Computed values

With GGA-PBEsol, we obtain for TiIrPtAu [Pmmm, orthorhombic] a density of states N(E) averaged over approximately EF ± 0.2 eV of 0.397 states/eV per atom and an average electron speed at the Fermi level of 2.869 10⁵ m/s. With DFT-LDA, we obtain for Ga3Al2P2N3 [R3m, rhombohedral] a density of states N(E) averaged over approximately EF ± 0.2 eV of 0.079 states/eV per atom. Calculations on scandium monogermanide (ScGe) [Cmcm, orthorhombic] (+3% shear, axes [001] and [100]) with HISS yield a density of states N(E) averaged over approximately EF ± 0.2 eV of 0.365 states/eV per atom, an average electron speed at the Fermi level of 6.211 10⁵ m/s, an E_strained − E_unstrained of 5.854 meV/atom and a tangential stress of 3.320 GPa. With SCAN+rVV10, we obtain for Nb2ZnC [P63/mmc, hexagonal] ((10-10) in-plane biaxial strain of +1%) a density of states N(E) averaged over approximately EF ± 0.2 eV of 0.329 states/eV per atom. With rev-vdW-DF2, we obtain for InSb3P2As2 [Cm, monoclinic] (with the lattice vectors of InGa3P2As2) a density of states N(E) averaged over approximately EF ± 0.2 eV of 0.380 states/eV per atom. Calculations on GaAl5 [P-3m1, trigonal] with HSE06 hybrid DFT yield a density of states N(E) averaged over approximately EF ± 0.2 eV of 0.327 states/eV per atom. Calculations on NbAl [P213] with rSCAN yield a density of states N(E) averaged over approximately EF ± 0.2 eV of 0.778 states/eV per atom. Calculations on Ca2Pd3 [Immm, orthorhombic] with HSE12s yield a density of states N(E) averaged over approximately EF ± 0.2 eV of 0.299 states/eV per atom. With r2SCAN meta-GGA, we obtain for TiNbAu [P4/nmm, tetragonal] (+0.8% [100] uniaxial strain) a density of states N(E) averaged over approximately EF ± 0.2 eV of 0.862 states/eV per atom, an E_strained − E_unstrained of 0.337 meV/atom and a stress along the uniaxial loading direction (positive for tension) of 0.968 GPa. With r2SCAN meta-GGA, we obtain for TaNi [P4/mmm, tetragonal] (with the lattice vectors of TaPd) a density of states N(E) averaged over approximately EF ± 0.2 eV of 0.858 states/eV per atom, an average electron speed at the Fermi level of 4.557 10⁵ m/s, a spin polarisation in the vicinity of the Fermi level of -1.95 %, a maximum local spin moment of 0.322 Bohr magnetons, a Drude ħω_p (rms average over x, y and z) of 5.940 eV and a bare in-plane plasma frequency ωp,ab of 6.178 eV. Calculations on FeIr2Rh [I-4m2, tetragonal] with mBEEF yield a density of states N(E) averaged over approximately EF ± 0.2 eV of 0.714 states/eV per atom, an average electron speed at the Fermi level of 4.022 10⁵ m/s, a spin polarisation in the vicinity of the Fermi level of 12.87 % and a maximum local spin moment of 3.142 Bohr magnetons. Calculations on Ta2IrCo5 [Amm2, orthorhombic] with DFT-LDA yield a density of states N(E) averaged over approximately EF ± 0.2 eV of 0.900 states/eV per atom. Calculations on NiAs-type RhBi with HISS yield a density of states N(E) averaged over approximately EF ± 0.2 eV of 0.384 states/eV per atom and an average electron speed at the Fermi level of 9.737 10⁵ m/s. Calculations on MgNi [P4/mmm, tetragonal] with HSEsol yield a density of states N(E) averaged over approximately EF ± 0.2 eV of 0.209 states/eV per atom and an average electron speed at the Fermi level of 9.384 10⁵ m/s. Calculations on HfZrPt2Ga4 [Amm2, orthorhombic] (at 16 GPa) with r2SCAN+rVV10 yield a density of states N(E) averaged over approximately EF ± 0.2 eV of 0.297 states/eV per atom. With r2SCAN+SOC, we obtain for Ir2RhCu [Pmm2] a density of states N(E) averaged over approximately EF ± 0.2 eV of 1.002 states/eV per atom and an average electron speed at the Fermi level of 3.303 10⁵ m/s. Calculations on La3AlS [Pm-3m] with M06-SX yield a density of states N(E) averaged over approximately EF ± 0.2 eV of 0.355 states/eV per atom. Calculations on Ti2WPd [P4/mmm, tetragonal] with GGA-PBEsol yield a density of states N(E) averaged over approximately EF ± 0.2 eV of 0.701 states/eV per atom, an average electron speed at the Fermi level of 3.610 10⁵ m/s, an arithmetic mean of the Voigt and Reuss shear moduli of 69.52 GPa, a VRH Young's modulus of 185.7 GPa, a second-order elastic constant C11 of 282.3 GPa and a second-order elastic constant C12 of 160.6 GPa. With optPBE-vdW, we obtain for Ru2Co [P63/mmc, hexagonal] a density of states N(E) averaged over approximately EF ± 0.2 eV of 1.403 states/eV per atom, a spin polarisation in the vicinity of the Fermi level of 7.02 % and a maximum local spin moment of 0.866 Bohr magnetons. With GGA-PBEsol, we obtain for Co7Al [Fm-3m] (-1.5% uniaxial strain along [001]) a density of states N(E) averaged over approximately EF ± 0.2 eV of 1.324 states/eV per atom, a spin polarisation in the vicinity of the Fermi level of -61.77 %, a maximum local spin moment of 1.466 Bohr magnetons, an E_strained − E_unstrained of 1.064 meV/atom and a stress along the uniaxial loading direction (positive for tension) of -1.971 GPa. Calculations on SnSTe [P63mc, hexagonal] with PBEsol+D3(BJ) yield a density of states N(E) averaged over approximately EF ± 0.2 eV of 0.301 states/eV per atom. Calculations on TiMoAl2 [Imm2, orthorhombic] with r2SCAN+D3(BJ)-ATM yield a density of states N(E) averaged over approximately EF ± 0.2 eV of 0.652 states/eV per atom and an average electron speed at the Fermi level of 2.800 10⁵ m/s. Calculations on D019 Mg3Y [P63/mmc] with SCAN+rVV10 yield a density of states N(E) averaged over approximately EF ± 0.2 eV of 0.778 states/eV per atom. Calculations on HfZrTiSe6 [P312, trigonal] with vdW-DF-cx yield a density of states N(E) averaged over approximately EF ± 0.2 eV of 0.185 states/eV per atom.